First-principles data

At the r²SCAN level, hexagonal Hf3Rh2Ga3 (space group #189) shows a bare Drude plasma energy of 4.22 eV, a smallest eigenvalue of the unscreened plasma frequency tensor of 3.21 eV, a lowest-energy plasmon of 16.72 eV, a plasmonic figure of merit −ε′/ε″ at 633 nm of 0.00, a solar absorptance at zero transmittance of 40 % and a visible light transmittance of a 10 nm film of 21 %.